Simulation summary

compound	symmetry	case	method	result
SrRuGe$_{3}$ (strontium ruthenium germanide)	I4mm	-	r2SCAN	electronic DOS in a window of about ±0.4 eV centered on the Fermi energy 0.520 states/eV per atom
Ti2Pd3Te8Se2	P3m1	neutral Te-on-Pd antisite (site 3 of 3), 45-atom cell	HSE06+D3(BJ)	electronic DOS in a window of about ±0.4 eV centered on the Fermi energy 0.366 states/eV per atom
Fe$_{3}$O$_{4}$ (iron oxide)	Fd$\bar{3}$m	tungsten atom occupying an iron lattice site (4-fold site), 1/12 substitution	HSE06	electronic DOS in a window of about ±0.4 eV centered on the Fermi energy 0.087 states/eV per atom; spin polarization near the Fermi level -99.98 %; total magnetization of the cell 48 Bohr magnetons; maximum local spin moment 3.979 Bohr magnetons
Fe-Pt compound Fe$_{4}$Pt$_{5}$	I4/mmm	neutral iron vacancy, cell size N$_{atoms}$ = 27	PBEsol	electronic DOS in a window of about ±0.4 eV centered on the Fermi energy 0.933 states/eV per atom; spin polarization near the Fermi level -37.94 %; total magnetization of the cell 36.52 Bohr magnetons; maximum local spin moment 3.031 Bohr magnetons
Ti-In compound Ti$_{3}$In	Cmcm	-	PBEsol	electronic DOS in a window of about ±0.4 eV centered on the Fermi energy 1.244 states/eV per atom
W-Mo compound W$_{2}$Mo$_{5}$	I4/mmm	-	r²SCAN+D3(BJ)	electronic DOS in a window of about ±0.4 eV centered on the Fermi energy 0.538 states/eV per atom
CaLa4Ag5	P4/mmm	neutral Ca-on-La antisite (site 1 of 2), 40-atom cell	HSEsol	electronic DOS in a window of about ±0.4 eV centered on the Fermi energy 0.688 states/eV per atom
TiAuAl2	P4/mmm	neutral Au vacancy, 32-atom cell	r2SCAN	electronic DOS in a window of about ±0.4 eV centered on the Fermi energy 0.513 states/eV per atom
Pt6AuGa	P4/mmm	neutral Pt vacancy (next to 4 Au and 8 Pt), 32-atom cell	HSE06	electronic DOS in a window of about ±0.4 eV centered on the Fermi energy 0.669 states/eV per atom
Nb3WSi2C6	P3m1	neutral Si vacancy (site 1 of 2), 36-atom cell	PBEsol	electronic DOS in a window of about ±0.4 eV centered on the Fermi energy 0.456 states/eV per atom
IrAgCu2Al4	P3m1	neutral Al-on-Ir antisite, 32-atom cell	LDA	electronic DOS in a window of about ±0.4 eV centered on the Fermi energy 0.259 states/eV per atom
La$_{3}$Al$_{2}$I$_{2}$ (lanthanum aluminum iodide)	P$\bar{1}$	silicon atom occupying an aluminum lattice site (3-fold site), 1/8 substitution	PBEsol	electronic DOS in a window of about ±0.4 eV centered on the Fermi energy 0.674 states/eV per atom
In7As2Sb5	C2/m	neutral In vacancy (site 1 of 4), 42-atom cell	r2SCAN	electronic DOS in a window of about ±0.4 eV centered on the Fermi energy 0.381 states/eV per atom
Sr2Au4ZnAl3	P-4m2	Ag substituting for Au (site 2 of 3), 12.5% Ag	AM05	electronic DOS in a window of about ±0.4 eV centered on the Fermi energy 0.509 states/eV per atom
Mg-Ta-Pd compound MgTa$_{2}$Pd$_{9}$	P4/mmm	niobium atom occupying a tantalum lattice site, 1/8 substitution	PBEsol	electronic DOS in a window of about ±0.4 eV centered on the Fermi energy 0.497 states/eV per atom
Y$_{2}$BiTe (yttrium bismuth telluride)	R$\bar{3}$m	iodine atom occupying a tellurium lattice site, 1/7 substitution	r²SCAN+rVV10	electronic DOS in a window of about ±0.4 eV centered on the Fermi energy 0.442 states/eV per atom